First-principles data

We ran PBEsol ΔSCF on HSE06 geometries on an O atom (bonded to 2 Hf at 1.97 to 2.31 Å and 1 Zr at 2.16 Å; 3.5 Å from the defect's centre; 2.3 Å into the amorphous Hf0.5Zr0.5O2 from the SiO2/Hf0.5Zr0.5O2 interface nearest the channel's lower face) at interstitial H (charge -1; 4.4 Å into the amorphous Hf0.5Zr0.5O2 from the SiO2/Hf0.5Zr0.5O2 interface nearest the channel's lower face) in a stack of Hf0.5Zr0.5O2/SiO2 (IL)/Si(001) (remark: atoms' shifts narrowly missed their lab check; one small model of the interface; includes a wider rearrangement of the stack; includes this model's interface dipole) and found that its final-state (screening) part of the O 1s shift relative to the mean line inside the amorphous SiO2 on the channel's upper face without the defect is -1.43 eV.
When an O atom (bonded to 3 Hf at 2.03 to 2.29 Å; 2.4 Å from the defect's centre; 3.2 Å into the amorphous HfO2 from the SiO2/HfO2 interface nearest the channel's upper face) at an O vacancy (charge 0; 2.9 Å into the amorphous HfO2 from the SiO2/HfO2 interface nearest the channel's upper face) in a stack of HfO2/SiO2 (IL)/Si(110) is calculated with PBEsol ΔSCF on HSE06 geometries (remark: atoms' shifts narrowly missed their lab check; one small model of the interface; includes this model's interface dipole), the final-state (screening) part of the O 1s shift relative to the mean line inside the amorphous SiO2 on the channel's upper face without the defect is -1.37 eV.